First-principles data

As measured, Cd12Ge17B8O58 (phase not stated) has a band gap of 4.27 eV (powder).
Q: What does HISS give for Cd12Ge17B8O58 [P-4] (on the r2SCAN structure)?
A: The calculated electronic band gap is 4.81 eV.